Calculated properties

r2SCAN+rVV10 gives the reaction Se-Se + CH3OH → Se-OCH3 + H-Se of one molecule with one Se-Se bond in GeSe2 in the amorphous state (at one 2.35 Å bond picked as typical, with the attacked Se bonded to 1 Se and 1 Ge, and the leaving Se to 1 Se and 1 Ge at an angle of 100° to the bond, before the molecule comes) (remark: a learned potential made the glass) a Bader charge on the attacked Se atom of -0.22 e and an atoms-in-molecules (AIM) net charge of the leaving selenium of -0.22 e.